At the HISS level, orthorhombic CoFeSi (010) (Pnma) (film thickness 5.6 Å) shows a density of states within about 0.2 eV of the Fermi level of 0.123 states/eV per atom, a spin polarisation near the Fermi level of 85.78 % and a largest spin moment on one atom of 3.219 μB.
According to r2SCAN, triclinic Hf₄CN₂ (P1) has a density of states within about 0.4 eV of the Fermi level of 0.278 states/eV per atom.
According to r2SCAN, a Co-for-Ag substitution in trigonal IrAg₂F₆ (P-31m) (1 out of 6) has a substitution energy of -1.56 eV.
According to r2SCAN0, Ta substituting for Ru in RuAl2 (I4/mmm) (1 in 9) has a computed gap between filled and empty levels of 0.000 eV.
According to GLLB-SC, tetragonal SrGeN₂ (I-42d) has a hole mass (harmonic mean over directions) of 1.483 m_e.
At the sX-LDA level, a Hg-for-Zn substitution in ZnTi₂N MAX phase (25% Hg doping) shows a density of states within about 0.4 eV of the Fermi level of 0.416 states/eV per atom.
According to PBEsol, a neutral As vacancy (next to 4 Ga) in Ga5Al3N6As2 (P3m1) (48-atom cell, from the pure elements) has a formation energy of -2.39 eV.
According to HSE06, orthorhombic Au₃SbBi₂ (100) (Cmcm) (film thickness 20.4 Å) has a work function of 4.28 eV.
According to HSE06, CdGa2HfO6 (P-3m1) has a lattice constant a of 3.434 Å, a lattice constant c of 11.52 Å, a density of 7.429 g/cm³, a mean distance to the nearest neighbour of 1.963 Å and a shortest distance between two atoms of 1.771 Å.
At the PBEsol level, monoclinic Zr₂Hf₂CN (C2) shows a computed band gap of 0.00 eV.
At the LDA level, Au8AgZn6 (R-3) (remark: doubtful: it includes the strain energy of another functional's geometry) shows a formation energy of -0.04 eV per atom.
At the HSE06 level, a neutral As-on-P antisite defect in orthorhombic CdSiAsP (I2₁2₁2₁) (32-atom supercell, referenced to the pure elements) (remark: doubtful: it includes the strain energy of another functional's geometry) shows a formation energy of 0.11 eV.